When tetragonal KAlSe2 in I-42d, tetragonal is calculated with r²SCAN, the enthalpy of formation is -1.30 eV/atom. When CrAl12 in Im-3 is calculated with HSE (remark: doubtful: it includes the strain energy of another functional's geometry), the enthalpy of formation is 0.01 eV/atom.